Simulation summary

| Compound | Space group | Case | Functional | Result |
|---|---|---|---|---|
| κ-Ga2O3 | Pna21 | - | r2SCAN meta-GGA | lowest eigenvalue of the piezoelectric strain tensor d_3jk (field along polar axis 3) -3.6 pC/N; maximum thickness-shear mode (TSM) coupling k² 7.4 %; largest transverse piezoelectric stress coefficient e31,f of a film clamped in plane 0.85 C/m2; max. harvester FoM e31,f²/ε 4.5 GPa |
| orthorhombic ordered Na0.5Li1.5S | No. 31 | - | r2SCAN+rVV10 | D_calc 1.91 g/cm3; energy above the convex hull of competing phases 44 meV per atom; E_coh per atom 3.44 eV per atom |
| orthorhombic Ca-Rh-In compound CaRhIn | No. 62 | - | r2SCAN, from the Fermi surface | mean plasma energy ħω_p 4.25 eV |
| potarite (PdHg) | No. 123 | - | r2SCAN meta-GGA | lowest principal value of ρe-ph at 300 K from the r2SCAN functional 2.98 uOhm cm; maximum-to-minimum directional resistivity ratio from the r²SCAN functional 1.85; ρph(77 K) from Ziman's resistivity formula 0.91 uOhm cm; temperature coefficient of the phonon-limited resistivity at 300 K in r2SCAN 0.343 % per K; Drude momentum relaxation time at T = 300 K calculated with r²SCAN 25.4 fs; plasma energy ħω_p (r2SCAN) 6.70 eV |
| Pt2Si | I4/mmm | - | DFT (PBEsol) | minimum eigenvalue of the electron-phonon resistivity tensor ρe-ph at 300 K 3.47 uOhm cm; ρ_max/ρ_min over crystal directions 1.35; ρph(77 K) from Ziman's resistivity formula 0.79 uOhm cm; temperature coefficient of the phonon-limited resistivity at 300 K 0.36 % per K; τ_Drude(300 K) 22.1 fs; PBEsol plasma energy 7.26 eV |
| hexagonal Th2RhSiP | No. 194 | - | r2SCAN meta-GGA | D_calc 9.10 g/cm3; energy above the convex hull of competing phases 27 meV per atom; E_coh per atom 6.37 eV per atom; electronic density of states at the Fermi level N(EF) 0.93 per eV per atom |
| In3AsSe3 | R3m | - | r2SCAN+rVV10 | heat of formation -0.58 eV per atom |
| tetragonal thorium platinum phosphide (ThPtP) | No. 109 | wavelength: 633, thickness: 10 | PBEsol, from the optical spectrum | Drude plasma frequency 2.86 eV |